Calculated properties

compound	space group	theory	shear modulus μ [GPa]	modulus of elasticity in tension [GPa]
Sc4C3	I-43d	r²SCAN	70	176